DFT results

methylated a-SiO2 (SiOCH model) with 2.8 Si-CH3 and 1.4 OH per nm², 1,3-diisopropylimidazol-2-ylidene adsorbed, 1.45 nm² supercell / transition-state theory on HSE06-D3(BJ)//r2SCAN+rVV10 (remark: not checked against measurements; one patch of a glass that a learned potential made; the slab may have a lower form) / activation energy of non-dissociative desorption at 250 °C (Arrhenius): 0.86 eV / log10[k_des,mol (s⁻¹)] at 150 °C: 8.3 / log10[k_des,mol (s⁻¹)] at 250 °C: 10.3 / log10[k_des,mol (s⁻¹)] at 350 °C: 11.6 / log10[k_des,mol (s⁻¹)] at 450 °C: 12.5